Relaxed structures from a DFT study of a free-standing 1.25 nm thick (110) film of OsSi (Pm-3m); 6 atomic layers

They can include metastable forms, forms that only their symmetry keeps from distorting, and reference structures, such as a clean host or a free molecule. Many lattices were held, and may come from another functional.

A film (6 Os and 6 Si atoms), relaxed in PBEsol:
12
Lattice="2.9396 0 0 0 4.1573 0 0 0 25.4" pbc="T T F"
Si 1.493 2.078 7.411
Os 0.027 4.157 7.591
Si 1.469 4.156 9.533
Os 2.876 2.077 9.614
Si 1.461 2.077 11.638
Os 0.034 4.156 11.646
Os 2.903 2.078 13.711
Si 1.479 4.156 13.718
Os 0.067 0 15.744
Si 1.472 2.079 15.823
Os 2.917 2.08 17.766
Si 1.453 0.001 17.945

A film (6 Os and 6 Si atoms), relaxed in PBEsol:
12
Lattice="2.9396 0 0 0 4.1573 0 0 0 25.4" pbc="T T F"
Si 1.47 2.079 7.436
Os 0 0 7.61
Si 1.47 0 9.555
Os 0 2.079 9.635
Os 0 0 11.665
Si 1.47 2.079 11.66
Si 1.47 0 13.74
Os 0 2.079 13.735
Os 0 0 15.765
Si 1.47 2.079 15.845
Os 0 2.079 17.79
Si 1.47 0 17.964

A film (6 Os and 6 Si atoms), relaxed in r2SCAN:
12
Lattice="2.9396 0 0 0 4.1573 0 0 0 25.4" pbc="T T F"
Si 1.493 2.078 7.427
Os 0.032 4.156 7.581
Si 1.47 4.156 9.53
Os 2.875 2.078 9.611
Si 1.462 2.078 11.644
Os 0.041 4.156 11.642
Os 2.899 2.078 13.714
Si 1.478 4.157 13.713
Os 0.066 0 15.746
Si 1.472 2.079 15.827
Os 2.912 2.079 17.775
Si 1.451 0 17.929
